Simulation summary

formula, symmetry, system, theory, remark, surface energy γ [J m⁻²], lab value
dhcp aluminum, -, "(0001) facet, 11.6 Å film", r2SCAN, -, 0.9, "Al (fcc, Fm-3m): mean surface energy 1.169 J/m² (polycrystal, ultrasonic measurement)"
NbRh intermetallic, P4/mmm, "(110) facet, 10.0 Å film", PET-OMat-S (machine-learned potential), -, 2.3, -
In4GaP2As3, R3m, "(11-20) facet, 4.2 Å film", PBEsol, -, 0.5, -
ordered GaAs0.4Sb0.6, R3m, "(11-20) facet, 6.3 Å film", MACE-MPA-0 (machine-learned potential), -, 0.4, -
Ta5Nb, P2/m, "(100) surface, 11.3 Å film", r²SCAN+D3(BJ)-ATM, -, 3.1, -
body-centered cubic potassium, -, "(111) facet, 16.6 Å film", RPBE, doubtful: it includes the strain energy of another functional's geometry, 0.1, "K (bcc, Im-3m): mean surface energy 0.149 J/m²"
LaMnAs (lanthanum manganese arsenide), P4/nmm, "(100) facet, 4.0 Å film", PBEsol, -, 1.2, -
TiGeO4, Cmmm, "(010) facet, 9.6 Å film", PBEsol, -, 1.1, -
ordered Zr0.5Ti0.5N, P-6m2, "(11-20) facet, 9.2 Å film", LDA, doubtful: it includes the strain energy of another functional's geometry, 2.9, -
zinc germanium nitride (ZnGeN2), R3m, "(11-20) facet, 9.5 Å film", PBEsol, -, 1.3, -
W4Re, C2/m, "(100) surface, 6.5 Å film", PBE, -, 3.6, -
La2Bi, I4/mmm, "(100) surface, 9.3 Å film", PBEsol, -, 0.9, -
BaPtSi3 (barium platinum silicide), I4mm, "(100) facet, 4.4 Å film", AM05, doubtful: it includes the strain energy of another functional's geometry, 1.0, -
NaGaSe2 (sodium gallium selenide), I4/mcm, "(101) facet, 9.9 Å film", MS2, doubtful: it includes the strain energy of another functional's geometry, 0.5, -
ordered In0.5Ga0.5Bi, P4_2/nmc, "(001) facet, 14.8 Å film", rSCAN, doubtful: it includes the strain energy of another functional's geometry, 0.1, -
TiNiSi2 (titanium nickel silicide), Pmn2_1, "(100) facet, 5.7 Å film", PBE, doubtful: it includes the strain energy of another functional's geometry, 1.4, -
Zr2CN, R-3m, "(10-10) surface, 4.7 Å film", PET-MAD-S 1.6 (machine-learned potential), -, 3.3, -
tantalum phosphide (TaP), P-6m2, "(11-20) facet, 9.9 Å film", LDA, doubtful: it includes the strain energy of another functional's geometry, 2.9, -
orthorhombic LaTiO3, Pnma, "(001) surface, 11.0 Å film", PBEsol, -, 1.2, -
ordered Sn0.5Si0.5O2, C222_1, "(110) facet, 5.1 Å film", LDA, doubtful: it includes the strain energy of another functional's geometry, 0.4, -
rhombohedral bismuth, -, "(11-20) facet, 13.7 Å film", PBEsol, doubtful: it includes the strain energy of another functional's geometry, 0.5, "Bi (phase not stated): mean surface energy 0.521 J/m² (512 K, in vacuum or argon)"
tetragonal Ba122, -, "(101) facet, 11.4 Å film", PET-OMat-S (machine-learned potential), -, 0.8, -
magnesium metagermanate ilmenite, -, "(0001) facet, 9.2 Å film", MACE-MPA-0 (machine-learned potential), -, 1.0, -
PtAu intermetallic, R-3m, "(10-10) facet, 5.7 Å film", PET-MAD-S 1.6 (machine-learned potential), -, 1.4, -